Calculations on Ta2W3Ru2 (space group R-3m) with PBEsol yield a formation energy per atom of -0.02 eV atom⁻¹.

With PBEsol, we obtain for RuPdSi (space group F-43m) a formation energy per atom of -0.43 eV atom⁻¹.

With TPSS, we obtain for the strontium magnesium arsenide SrMg5As4 (space group P-3m1, no. 164) (remark: doubtful: it includes the strain energy of another functional's geometry) a formation energy per atom of -0.85 eV atom⁻¹.

With PBEsol, we obtain for the vanadium titanium germanide VTiGe (space group P-62m, no. 189) a formation energy per atom of -0.40 eV atom⁻¹.